## CrSn24Ge7Te32 (space group R3m)
HSE06 hybrid DFT results
electronic band gap at the HSE06 level: 0.00 eV